Simulation summary

compound	theory	remark	reaction energy (each species adsorbed separately) [eV]
the reaction CH3NC(CH3)NCH2* → CH3NC(CH3)NCH* + H* on Ru(0001)	RPBE//rev-vdW-DF2	not checked against measurements	-0.11